Calculations on SrPtO$_3$ (space group No. 148) with DFT (r2SCAN) yield a formation energy of -1.6 eV atom⁻¹.
With N12-SX, we obtain for the (100) surface of In3Al2PAs4 (space group Imm2) (8.3 Å film) a CBM depth below vacuum of 3.6 eV.
Calculations on a neutral Si vacancy (site 1 of 9) in Sn2Si9C (space group P3m1) (36-atom cell, from the pure elements) with DFT (PBEsol) (remark: doubtful: a label or description may not fit the structure that was computed) yield a defect formation energy of 0.7 eV.
With optB88-vdW, we obtain for Cr substituting for Co in C15 NbCo2 (space group Fd-3m) (1 in 16) (remark: doubtful: it includes the strain energy of another functional's geometry) a ΔE$_{sub}$ of 0.1 eV.
With rev-vdW-DF2, we obtain for a Bi$_{\mathrm{Ag}}$ center in SrAg$_3$Se$_3$ (space group No. 148) (sublattice concentration 1/12) a N(E) within ~0.4 eV of E$_F$ of 0.447 states/eV per atom.
Calculations on a Pd$_{\mathrm{Pt}}$ center (next to 12 Pt) in MgPt$_7$ (space group No. 225) (sublattice concentration 1/28) with r2SCAN+SOC (remark: doubtful: it includes the strain energy of another functional's geometry) yield a ΔE$_{sub}$ of 0.0 eV.
With DFT (PBEsol), we obtain for PuCu$_2$Si$_2$ (space group No. 139) (remark: not the ground state) a volume of 15 Å3/atom.
Calculations on a Se$_{\mathrm{P}}$ center (site 2 of 2) in In$_5$P$_3$S$_3$ (space group No. 6) (sublattice concentration 1/9) with DFT (r2SCAN) yield a unit-cell edge length a of 4.132 angstrom, a lattice constant b of 12.37 angstrom, a c-axis lattice parameter of 5.883 angstrom, an average of the 4 shortest interatomic distances from the doping site of 2.720 angstrom and a change in cell volume per atom of 2.125 %.
With WC, we obtain for CsNa$_2$TaSeS$_3$ (space group No. 8) (remark: doubtful: it includes the strain energy of another functional's geometry) a mixing enthalpy with respect to I-42m CsNa$_2$TaS$_4$ and I-42m CsNa$_2$TaSe$_4$ of -1.488 meV per atom.
With DFT (r2SCAN), we obtain for Sr$_4$MoVO$_8$ (space group No. 65) a unit-cell edge length a of 5.472 angstrom, a lattice constant b of 12.76 angstrom and a c-axis lattice parameter of 5.469 angstrom.
Calculations on a neutral V$_{\mathrm{Bi}}$ center in MgBi$_2$Te$_4$ (space group No. 166) (cell size N$_{atoms}$ = 28) with r2SCAN+D3(BJ)-ATM (remark: doubtful: the moment doesn't fit the electron count, so bands are partly filled on this k-mesh) yield a total spin moment per cell of 2.379 μB and a max. atomic spin moment m$_s$ of 0.412 μB.
With LAK, we obtain for Y$_2$NiPdAs$_2$ (space group No. 26) (remark: doubtful: it includes the strain energy of another functional's geometry) a formation energy of -1.1 eV atom⁻¹.
With DFT (PBEsol), we obtain for La4ZnCdAs8 (space group I-42m) (remark: doubtful: the cell and its end members may not have kept one structure) a mixing enthalpy with respect to P-4m2 La$_2$ZnAs$_4$ and P-4m2 La$_2$CdAs$_4$ of 9.021 meV per atom.
With DFT (PBEsol), we obtain for a (001)-oriented surface of Ag$_2$CuIn$_4$ (space group No. 12) (16.2 Å thin film) a N(E) within ~0.2 eV of E$_F$ of 0.436 states/eV per atom.
Calculations on CoNi$_3$Si$_4$ (space group No. 26) with PET-OMat-S (machine-learned potential) yield a volume of 12 Å3/atom.
With DFT (PBEsol), we obtain for a (001)-oriented slab of ordered Mg$_{0.5}$Zn$_{0.5}$O (parent-cubic {110} orientation, with a thickness of about 12 Å) a CBM depth below vacuum of 4.7 eV.